compound; space group; case; theory; remark; result
tetragonal yttrium platinum oxide (Y₂Pt₂O₅); P4₂/m; -; r2SCAN; -; bulk modulus K 162 GPa
KRb5Cu2Br4; C2/m; -; PBEsol; -; atomic volume 40 Å3/atom
rocksalt sodium fluoride; Fm-3m; +1.6% equibiaxial strain in (001), other strain components zero; PBEsol+D3(BJ); -; electron band mass 0.56 m_e
monoclinic rubidium tin chloride (Rb₂SnCl₄); C2/m; -; RS-DDH; -; theoretical Eg^dir 4.854 eV
triclinic C₁₆H₂₂Se₈; P-1; -; TASK; doubtful; electron band mass 0.75 m_e
CuBS2; I-42d; -; HSE06; -; atomic volume 14 Å3/atom
tetragonal As₆Ca₄Cu₈GePb; I-42m; -; PET-OMAD-S (machine-learned potential); -; "elastic stiffness coefficient c44 25.60 GPa; ν_VRH 0.336; polycrystalline longitudinal sound velocity 4.260 km s⁻¹; speed of sound (shear waves, polycrystal) 2.119 km s⁻¹; ΘD (elastic) 271.2 K"
rhombohedral intermetallic Pd₃In₂Sn₃; R-3m; under 20 GPa pressure; PET-OMAD-S (machine-learned potential); -; atomic volume 17 Å3/atom